Computed values

We ran HSE06@PBE on LiInPI (R3m) (at 1 GPa) and found that its calculated band gap is 1.17 eV.